Simulation summary

Crystal & Space group & System & Theory & Result \\
\hline
TaNb2Si2 & P4/mbm & +0.8% biaxial strain in the (110) plane & r²SCAN & lattice strain Δd/d$_0$ of the (110) planes -0.528 % \\
SnBi$_2$ZrO$_6$ & R3 & - & r²SCAN & volume 15 Å³ per atom \\
CoNi$_5$Cu$_{10}$ & Cmmm & - & r²SCAN & density of states N(E) averaged over approximately E$_F$ ± 0.4 eV 0.861 states/eV per atom; spin polarisation in the vicinity of the Fermi level -34.63 %; largest atomic spin magnetic moment 1.987 Bohr magnetons \\
Pt3Ni3GeSi5 & P4mm & - & PET-OMat-S (machine-learned potential) & volume 14 Å³ per atom \\